Task: estimate the ωB97M-V//ωB97X-D3(BJ) result for the product complex of the gas-phase reaction CoCp2 + Si(NH2)4 → Co(NHSi(NH2)3)Cp + CpH (doublet; second reactant: a molecular model of an amino group; surface modeled: silicon nitride) (remark: not checked against measurements).
Answer: enthalpy at 298 K relative to the separated reactants 54.6 kJ/mol

Task: estimate the PBE0-D3(BJ)//ωB97X-D3(BJ) result for the reactant complex of the gas-phase abstraction Ir(EtCp)(chd) + CH3 → Ir(cyclo[C(CHCH3)CHCHCHCH])(chd) + CH4 (doublet; chd: 1,3-cyclohexadiene) (remark: not checked against measurements).
Answer: enthalpy at 298 K relative to the separated reactants -5.1 kJ/mol

Q: What does PBE0-D3(BJ)//ωB97X-D3(BJ) (ωB97X-V for some structures) give for the product complex of the gas-phase ligand exchange MoO2(acac)2 + AlH3 → MoH(O)2(acac) + AlH2(acac) (singlet; acac: acetylacetonate) (remark: not checked against measurements)?
A: The enthalpy at 298 K relative to the separated reactants is -218.7 kJ/mol.

Task: estimate the PBE0-D3(BJ)//ωB97X-D3(BJ) result for the reactant complex of the gas-phase reaction HfCl4 + Si(OH)(OSiH3)3 → Hf(OH)Cl3 + SiCl(OSiH3)3 (singlet; second reactant: a molecular model of a lone silanol; surface modeled: silica) (remark: not checked against measurements).
Answer: enthalpy at 298 K relative to the separated reactants -79.7 kJ/mol